PET-MAD-S 1.6 (machine-learned potential) gives Re$_{2}$MoO$_{9}$ [P$\bar{3}$m1, no. 164] a shear modulus (VRH average) of 118.3 GPa, an aggregate Young's modulus Y (VRH) of 303.7 GPa, a second-order elastic constant C$_{11}$ of 385.8 GPa, a second-order elastic constant C$_{12}$ of 127.7 GPa, a second-order elastic constant C$_{13}$ of 188.7 GPa and a second-order elastic constant C$_{33}$ of 325.1 GPa.